{"compound": "Mn2FeGeN", "space_group": "#140", "method": "LDA", "density of electronic states g(E) within roughly 0.4 eV on either side of the Fermi level [states/eV per atom]": 1.064}
{"compound": "Zn2TiO4", "space_group": "#95", "system": "phosphorus dopant on a zinc site (4-fold site), substitution level 1/8", "method": "TASK", "remark": "doubtful", "theoretical widest DOS gap near the Fermi level E_F [eV]": 1.681, "experimental value": "undoped Zn2TiO4 (cubic inverse spinel, Fd-3m): optical gap = 3.56 eV (direct Tauc plot, phase assigned within multiphase powder, diffuse reflectance Tauc plot)"}
{"compound": "PdFeOTe(101) surface", "space_group": "#129", "system": "10.5 Å thin film", "method": "PBEsol+DMFT", "remark": "doubtful: the cells may differ in a second way, such as a distortion that only some of them made, so their differences needn't come from the stated change", "largest persistent d-electron local moment in the paramagnet [Bohr magnetons]": 3.664, "maximum instantaneous local moment of a d shell [Bohr magnetons]": 3.711}
{"compound": "LaY3Te4", "space_group": "Cmmm", "system": "neutral Y vacancy (site 1 of 2), 48-atom cell, from the pure elements", "method": "r2SCAN", "energy of formation [eV]": 0.54}
{"compound": "Ni8SnAs2", "space_group": "P-1", "method": "PBEsol", "density of electronic states g(E) within roughly 0.4 eV on either side of the Fermi level [states/eV per atom]": 0.733, "Hill-averaged shear modulus G_H [GPa]": 46.54, "isotropic Young's modulus in the Voigt–Reuss–Hill (VRH) scheme [GPa]": 129.0, "ν_H": 0.386, "polycrystalline longitudinal sound velocity [km/s]": 5.213, "transverse elastic wave velocity in the polycrystal [km/s]": 2.243}
{"compound": "CuAl2-type FeGe2", "system": "lead dopant on a germanium site, substitution level 1/16", "method": "LDA", "density of electronic states g(E) within roughly 0.4 eV on either side of the Fermi level [states/eV per atom]": 0.564, "spin polarisation in the vicinity of the Fermi level [%]": -20.65, "total spin moment per cell [Bohr magnetons]": 11.58, "highest spin moment of any atom [Bohr magnetons]": 1.686}
{"compound": "La5Si2Te", "space_group": "Fmmm", "method": "r2SCAN", "remark": "doubtful: this method may have relaxed the cell to another structure than the given one", "density of electronic states g(E) within roughly 0.4 eV on either side of the Fermi level [states/eV per atom]": 1.055}
{"compound": "ScPtGe", "space_group": "#62", "system": "neutral platinum-on-germanium antisite, relative to the pure elements, supercell of 24 atoms", "method": "PET-OMAD-S (machine-learned potential)", "energy of formation [eV]": 0.64}
{"compound": "TiHf2TaSe8", "space_group": "#12", "system": "tellurium dopant on a selenium site (next to 1 Hf and 2 Ta), substitution level 1/24", "method": "TM", "density of electronic states g(E) within roughly 0.4 eV on either side of the Fermi level [states/eV per atom]": 0.365}
{"compound": "Ba3Ni2O6(101) surface", "space_group": "#139", "system": "11.4 Å thin film", "method": "BEEF-vdW", "density of electronic states g(E) within roughly 0.2 eV on either side of the Fermi level [states/eV per atom]": 0.499, "spin polarisation in the vicinity of the Fermi level [%]": -9.15, "highest spin moment of any atom [Bohr magnetons]": 1.494}
{"compound": "CdHg3ZnSe5", "space_group": "#44", "system": "bismuth dopant on a selenium site (site 4 of 5), substitution level 1/15", "method": "PBEsol", "energy of substitution [eV]": 1.96}
{"compound": "Nb2WMo", "space_group": "#123", "method": "r²SCAN+rVV10", "density of electronic states g(E) within roughly 0.2 eV on either side of the Fermi level [states/eV per atom]": 0.573, "mean Fermi speed [10⁵ m/s]": 7.636}
{"compound": "Pd3In7", "space_group": "#229", "method": "AM05", "density of electronic states g(E) within roughly 0.4 eV on either side of the Fermi level [states/eV per atom]": 0.233}
{"compound": "GeTeSe", "space_group": "#14", "method": "PET-MAD-S 1.6+D3(BJ) (machine-learned potential)", "maximum zone-centre phonon frequency ω_max of the modelled cell [cm-1]": 298.6}
{"compound": "delafossite LaCuO2", "space_group": "R-3m", "system": "Gd substituting for La, 1 in 13", "method": "DD-r²SCANH", "remark": "doubtful: the step to a band edge, which was taken from another method's bands, may not hold here", "theoretical widest DOS gap near the Fermi level E_F [eV]": 4.753, "theoretical ε(lowest unoccupied) − ε(highest occupied) [eV]": 4.753}
{"compound": "La4Ag2O", "space_group": "#139", "method": "MACE-MPA-0 (machine-learned potential)", "C44 [GPa]": 14.29, "ν_H": 0.351, "polycrystalline longitudinal sound velocity [km/s]": 3.375, "transverse elastic wave velocity in the polycrystal [km/s]": 1.615, "Θ_D (elastic) [K]": 178.9}
{"compound": "ScPtIn2(100) surface", "space_group": "#139", "system": "4.5 Å thin film", "method": "LDA", "remark": "doubtful", "density of electronic states g(E) within roughly 0.2 eV on either side of the Fermi level [states/eV per atom]": 0.733}
{"compound": "BaSr", "space_group": "#164", "method": "MS0", "density of electronic states g(E) within roughly 0.2 eV on either side of the Fermi level [states/eV per atom]": 1.517, "mean Fermi speed [10⁵ m/s]": 2.200}
{"compound": "Sc4Ru2ZnGa(11-20) surface", "space_group": "#166", "system": "4.6 Å thin film", "method": "HSE06", "theoretical band gap [eV]": 0.00}
{"compound": "awaruite (Ni3Fe)", "system": "rhodium dopant on a nickel site, substitution level 1/24", "method": "PBEsol", "lattice parameter a [Å]": 3.501, "mean dopant-site bond length (CN = 12) [Å]": 2.510, "relative change in volume per atom [%]": 1.075}
{"compound": "TiNiGe", "space_group": "P4/nmm", "system": "Nb substituting for Ti, 1 in 8", "method": "OFR2", "density of electronic states g(E) within roughly 0.4 eV on either side of the Fermi level [states/eV per atom]": 0.587}
{"compound": "CrIr5", "space_group": "#38", "method": "MACE-MPA-0 (machine-learned potential)", "bulk modulus B [GPa]": 351}
{"compound": "IrO3", "space_group": "#167", "method": "HSE06", "remark": "doubtful: it includes the strain energy of another functional's geometry", "formation enthalpy [eV per atom]": -0.24}
{"compound": "FeNi7", "space_group": "#123", "method": "TASK", "density of electronic states g(E) within roughly 0.4 eV on either side of the Fermi level [states/eV per atom]": 0.990, "spin polarisation in the vicinity of the Fermi level [%]": -74.18, "highest spin moment of any atom [Bohr magnetons]": 3.259}
{"compound": "Hf5Si3", "space_group": "#193", "system": "lutetium dopant on a hafnium site (8-fold site), substitution level 1/20", "method": "r2SCAN", "lattice parameter a [Å]": 7.874, "lattice parameter c [Å]": 5.501, "mean dopant-site bond length (CN = 8) [Å]": 2.810, "relative change in volume per atom [%]": 0.704}
{"compound": "ZnSe", "space_group": "P42/mnm", "system": "(001) surface, 12.0 Å film", "method": "LDA", "E_vac − E_VBM [eV]": 5.87, "experimental value": "ZnSe (F-43m): ionisation energy = 6.76 eV"}
{"compound": "pyrite-type SiN2", "system": "silver dopant on a silicon site, substitution level 1/16", "method": "PBEsol", "total spin moment per cell [Bohr magnetons]": 1, "highest spin moment of any atom [Bohr magnetons]": 0.305}
{"compound": "HfS", "space_group": "I41md", "system": "(110) surface, 11.9 Å film", "method": "r2SCAN", "conduction band minimum below the vacuum level [eV]": 2.78}
{"compound": "Ba2Pd6AlB", "space_group": "C2/m", "method": "HSEsol", "density of electronic states g(E) within roughly 0.4 eV on either side of the Fermi level [states/eV per atom]": 0.314}
{"compound": "TlOCl", "space_group": "#59", "system": "2D form, number of layers: 1", "method": "HSE06+D3", "energy of cleavage [J m-2]": 0.16}
{"compound": "OsRu8As6", "space_group": "#148", "method": "r2SCAN", "formation enthalpy [eV per atom]": -0.06}
{"compound": "MgPdF4(010) surface", "space_group": "#65", "system": "13.3 Å thin film", "method": "HISS", "theoretical band gap [eV]": 0.00}